First-principles data

tetragonal Ca4 Mg1 Sn3 (#140) was studied in r2SCAN+rVV10, where its volume equals 28 Å³/atom.